DFT results

ordered W₀.₅Mo₀.₅SeS (space group P3m1, no. 156) was studied in r²SCAN+rVV10, where its mean electron effective mass equals 0.64 electron masses.